First-principles data

| formula | space group | case | method | remark | result |
|---|---|---|---|---|---|
| 4H-SiC | P63mc | Ti on Si's site next to interstitial C, 4H polytype, charge -1, spin 1/2, on the quasi-cubic site of Si, about Cs symmetry, nucleus: Si with 4 C at 1.85 to 1.90 Å, 2.89 Å from the atom with the most spin, mean of 2 alike | HSE06 | the isotropic part lacks core polarization | eigenvalue of A(²⁹Si) closest to zero -20.2 MHz; ²⁹Si principal hyperfine coupling constant (intermediate in magnitude) -20.6 MHz; ²⁹Si HF tensor principal value A$_{ii}$ (largest in magnitude) -22.5 MHz |
| MoSi$_2$ (moly disilicide) | I4/mmm, tetragonal | interstitial P, most stable site, P next to 4 Si and 4 Mo | r2SCAN | rough, from a coarse k-mesh | Ω$_{rel}$ 17.2 Å³ |
| baddeleyite (zirconium oxide) | - | vacancy–Sc complex (V$_{O}$–Sc$_{Zr}$), charge 0, spin 1/2, on the O site with 3 Zr at a mean 2.09 Å, about C1 symmetry, nucleus: Zr with 6 O at 2.04 to 2.26 Å, 3.45 Å from the atom with the most spin | HSE06 | hardly checked against measurements for such a metal; much of the isotropic part may be the PAW potential's error; the isotropic part is numerically unsure by about 3 MHz; the orbital term is left out, and may be large; the isotropic part lacks core polarization | ⁹¹Zr principal hyperfine coupling constant of smallest magnitude -23.7 MHz; intermediate-magnitude principal value of the ⁹¹Zr hyperfine tensor -31.2 MHz; largest-magnitude principal value of the ⁹¹Zr hyperfine tensor -61.6 MHz |
| the reaction HCOOH* → HCOO* + H* on Ir(111) precovered with 7.8 Cl per nm² | - | 1.03 nm² cell | harmonic transition-state theory on r2SCAN+rVV10//rev-vdW-DF2 | the same calculation in rev-vdW-DF2 missed its lab check on clean surfaces' barriers; the search may have missed a lower arrangement of the layer | lg(k$_{fwd}$/s⁻¹) at 200 °C 2.3; lg(k$_{fwd}$/s⁻¹) at 300 °C 3.8; lg(k$_{fwd}$/s⁻¹) at 400 °C 4.8; log10 of the backward rate constant in site⁻¹ s⁻¹ at 300 °C and unit coverages 6.0; log10 γ (reaction probability per gas-phase collision with the surface, no blocking by the layer, 300 °C) -9.0 |